First-principles data

| crystal | symmetry | case | functional | remark | surface energy [J/m2] | experimental value |
|---|---|---|---|---|---|---|
| monoclinic CoNiGeSi | P2₁ | (100) surface plane, 13.5 Å film | r2SCAN | doubtful: it includes the strain energy of another functional's geometry | 0.95 | - |
| NaCl-type rubidium hydride | - | (110) surface plane, 12.6 Å film | PET-OMAD-S (machine-learned potential) | - | 0.26 | - |
| orthorhombic HfGeO₄ (hafnium germanate) | Cmmm | (100) surface plane, 6.6 Å film | optB86b-vdW | doubtful: it includes the strain energy of another functional's geometry | 1.01 | - |
| NbW | Cmmm | (100) surface, 6.4 Å film | PBEsol | - | 3.77 | - |
| monoclinic SiO₂ (silica) | P2₁ | (100) surface plane, 13.1 Å film | MACE-MPA-0 (machine-learned potential) | - | 1.69 | SiO2 (phase not stated): mean surface energy = 0.307 J/m² (silica) |
| trigonal ScGaN₂ | P3m1 | (11-20) surface plane, 6.7 Å film | PW91 | doubtful: it includes the strain energy of another functional's geometry | 1.55 | - |
| trigonal CdHgS₂ | P3m1 | (11-20) surface plane, 8.3 Å film | PW91 | doubtful: it includes the strain energy of another functional's geometry | 0.22 | - |
| monoclinic Ta₅VC₆ | C2/m | (100) surface plane, 19.8 Å film | PBEsol | doubtful: it includes the strain energy of another functional's geometry | 1.52 | - |
| monoclinic ZnGeN₂ (zinc germanium nitride) | P2₁/c | (010) surface plane, 9.6 Å film | r2SCAN | doubtful: it includes the strain energy of another functional's geometry | 1.49 | - |
| orthorhombic CaZn₃O₄ | Amm2 | (010) surface plane, 7.8 Å film | PBEsol | doubtful: the cell's symmetry or starting geometry may have kept it from a lower structure | 2.35 | - |
| tetragonal Pd₄Se | P-42₁c | (001) surface plane, 11.3 Å film | MACE-MPA-0 (machine-learned potential) | - | 1.04 | - |
| monoclinic cobalt monogermanide | - | (110) surface plane, 10.7 Å film | r2SCAN | doubtful: it includes the strain energy of another functional's geometry | 1.71 | - |
| hcp rhodium | P6₃/mmc | (0001) surface plane, 8.8 Å film | MEAM (force field) | - | 2.53 | - |
| rhombohedral GeSb₂Te₄ (GST124) | R-3m | (10-11) surface plane, 3.7 Å film | PBEsol | - | 0.43 | - |
| rhombohedral Ga₂PSb | R3m | (11-20) surface plane, 6.2 Å film | PET-OMAD-S (machine-learned potential) | - | 0.58 | - |
| hcp copper | P6₃/mmc | (0001) surface plane, 10.3 Å film | PBE | - | 1.31 | Cu (Fm-3m): mean surface energy = 1.725 J/m² (crystal-vapor) |
| TaWN2 | P-6m2 | (11-20) surface, 7.2 Å film | rev-vdW-DF2 | doubtful: it includes the strain energy of another functional's geometry | 2.59 | - |
| trigonal Ag₂PdSn | P3m1 | (11-20) surface plane, 7.7 Å film | PET-OMAD-S (machine-learned potential) | - | 0.76 | - |
| CoIr2 | P-3m1 | (0001) surface, 12.7 Å film | PBEsol | - | 2.23 | - |
| tetragonal ZrTiO₄ (zirconium titanate) | I-4m2 | (100) surface plane, 9.7 Å film | PBE | doubtful: it includes the strain energy of another functional's geometry | 0.69 | - |
| orthorhombic PdNiSi₂ | Pmc2₁ | (010) surface plane, 5.8 Å film | MACE-MPA-0 (machine-learned potential) | - | 1.70 | - |
| thortveitite-type magnesium pyroarsenate | - | (110) surface plane, 10.3 Å film | MACE-MPA-0 (machine-learned potential) | doubtful: the cells may differ in a second way, such as a distortion that only some of them made, so their differences needn't come from the stated change | 0.45 | - |
| monoclinic AuAlC₂N₄ | C2/m | (010) surface plane, 4.8 Å film | PBE | - | 0.18 | - |
| alpha-Sr₂VO₄ | - | (001) surface plane, 6.3 Å film | r2SCAN | - | 0.74 | - |
| trigonal CaMg₂Sb₂ | P-3m1 | (10-11) surface plane, 14.2 Å film | rSCAN | doubtful: it includes the strain energy of another functional's geometry | 0.80 | - |
| α-strontium disilicide | - | (001) surface plane, 4.9 Å film | LDA | doubtful: it includes the strain energy of another functional's geometry | 1.04 | - |
| chalcopyrite lithium indium telluride | - | (110) surface plane, 6.9 Å film | PBEsol | doubtful: it includes the strain energy of another functional's geometry | 0.34 | - |
| rhombohedral InBP₂ | R3m | (11-20) surface plane, 7.4 Å film | PBEsol | doubtful: it includes the strain energy of another functional's geometry | 0.29 | - |
| trigonal Na₃Li₃Sb₂ | P3m1 | (11-20) surface plane, 5.1 Å film | PBE+D3 | doubtful: it includes the strain energy of another functional's geometry | 0.40 | - |
| orthorhombic ZrVP | Pnma | (001) surface plane, 7.8 Å film | PBEsol | - | 2.53 | - |
| monoclinic CuInF₄ | C2/m | (100) surface plane, 6.9 Å film | PBE+U+D3(BJ) | doubtful | 1.02 | - |
| orthorhombic Li₂Mg | Cmcm | (100) surface plane, 4.9 Å film | r2SCAN+D3(BJ) | - | 0.57 | - |